Computed values

* Ru2GeSi (P21): DFT (PBEsol) cell parameter a 4.752 Å, cell parameter along the b axis 4.760 Å, c 4.767 Å, ρ 9.328 g/cm³, average nearest-neighbor distance ⟨dNN⟩ 2.410 Å, β (conventional cell) 90.95 degrees
* ZrNb2MoN4 (P-3m1), -1% (11-20) biaxial strain: DFT (PBEsol) cell parameter a 2.912 Å, c 11.48 Å, ρ 8.373 g/cm³, average nearest-neighbor distance ⟨dNN⟩ 2.189 Å, minimum first-shell distance around Zr 2.288 Å, longest Zr–neighbour distance in the first coordination sphere 2.292 Å
* Fe5Co3 (C2/m), +2.4% (001) biaxial strain: DFT (PBEsol) cell parameter a 4.973 Å, cell parameter along the b axis 8.100 Å, c 4.541 Å, ρ 8.389 g/cm³, average nearest-neighbor distance ⟨dNN⟩ 2.405 Å, minimum first-shell distance around Fe 2.403 Å
* Sn2Ge3Si3 (Cm), -1.2% [100] uniaxial strain: DFT (PBEsol) cell parameter a 26.52 Å, cell parameter along the b axis 4.115 Å, c 7.121 Å, ρ 4.633 g/cm³, average nearest-neighbor distance ⟨dNN⟩ 2.433 Å, minimum first-shell distance around Sn 2.538 Å